Calculated properties

At the LDA + Kubo-Greenwood on PBEsol geometries level, random substitution of ruthenium by rhenium in Ru [P6$_3$/mmc, #194] (defect-to-lattice-site ratio 25.0:100, frozen ions, orientationally averaged) shows an electrical resistivity in the T → 0 limit of 12.7 μΩ cm and a specific residual resistivity of the defects ρ$_0$/c of 0.51 μΩ cm per % of sites.

According to LDA + Kubo-Greenwood on PBEsol geometries, randomly placed Ti atoms on Al sites in CuAl2 [I4/mcm] (11.9 per 100 lattice sites, or 18% of the Al sites, atoms at rest, averaged over directions) has an electrical resistivity in the T → 0 limit of 102 μΩ cm and a specific residual resistivity of the defects ρ$_0$/c of 8.6 μΩ cm per % of sites.

At the LDA + Kubo-Greenwood on PBEsol geometries level, random substitution of rhodium by titanium in Rh [Fm$\bar{3}$m, #225] (defect-to-lattice-site ratio 2.9:100, frozen ions, orientationally averaged) shows an electrical resistivity in the T → 0 limit of 7.9 μΩ cm and a specific residual resistivity of the defects ρ$_0$/c of 2.7 μΩ cm per % of sites.

At the r2SCAN + Kubo-Greenwood on PBEsol geometries level, randomly placed Cu vacancies in Cu2Al3 [P-3m1] (6.0 per 100 lattice sites, or 15% of the Cu sites, atoms at rest, averaged over directions) shows an electrical resistivity in the T → 0 limit of 18.4 μΩ cm and a specific residual resistivity of the defects ρ$_0$/c of 3.1 μΩ cm per % of sites.

At the r2SCAN + Kubo-Greenwood on PBEsol geometries level, random substitution of aluminum by nickel in AlNi$_3$ [Pm$\bar{3}$m, #221] (2.9 per 100 lattice sites, i.e. 12% of the Al sublattice, ferromagnetic initialization, static lattice, directionally averaged, two-current model) (remark: the extrapolation to zero broadening is over 20% unsure; may be somewhat high, as the method gives the perfect crystal a resistivity too; spin mixing could raise it; spin-orbit coupling, which is left out, would probably raise it; functionals differ widely on it; any ferromagnetism of this host is weak, and may not be real; this functional tends to overestimate metals' moments) shows an electrical resistivity in the T → 0 limit of 18.1 μΩ cm and a specific residual resistivity of the defects ρ$_0$/c of 6.3 μΩ cm per % of sites.

At the LDA + Kubo-Greenwood on PBEsol geometries level, random substitution of calcium by silicon in CaSi$_2$ [R$\bar{3}$m, #166] (mean over directions with stationary atoms, defect-to-lattice-site ratio 6.1:100, or 18% of the calcium positions) (remark: the true value may be far higher, owing to localization; many defects may have changed form on relaxing; not fully relaxed) shows an electrical resistivity in the T → 0 limit of 246 μΩ cm and a specific residual resistivity of the defects ρ$_0$/c of 41 μΩ cm per % of sites.

According to PBEsol + Kubo-Greenwood, amorphous Co35Al65 (melt-quenched, begun with parallel moments, atoms at rest, two spin channels in parallel) (remark: this method missed its lab check on glasses; spin mixing could raise it; a learned potential made the glass) has a resistivity at 0 K of 200 μΩ cm.

At the LDA + Kubo-Greenwood on PBEsol geometries level, amorphous W60Si15C25 (melt-quenched, atoms at rest) (remark: the same calculation in r2SCAN missed its lab check on glasses; a learned potential made the glass) shows a resistivity at 0 K of 160 μΩ cm.